Calculated properties

With r2SCAN, we obtain for NaNiO2 (P21/c) a mean nearest-neighbour (NN) distance of sodium for a coordination number of 6 of 2.334 angstrom.
Calculations on NaLi2I3Br6 (C2/m) with PBEsol yield a mean nearest-neighbour (NN) distance of sodium for a coordination number of 6 of 2.981 angstrom and a mean nearest-neighbour (NN) distance of lithium for a coordination number of 6 of 2.739 angstrom.
With PBEsol, we obtain for CsNaK4I6 (C2/m) a mean nearest-neighbour (NN) distance of sodium for a coordination number of 6 of 3.368 angstrom and a mean nearest-neighbour (NN) distance of cesium for a coordination number of 6 of 3.679 angstrom.
Calculations on CsNa5H4F2 (Cmmm) with r2SCAN yield a mean nearest-neighbour (NN) distance of sodium for a coordination number of 6 of 2.577 angstrom.